{"formula": "BaAgSb", "case": "thin film exposing the (100) face, thickness ≈ 7 Å, indices referred to the ordered cell, Cu substituted for the outermost Ag", "xc": "HSE06", "theoretical energy band gap [eV]": 0.00}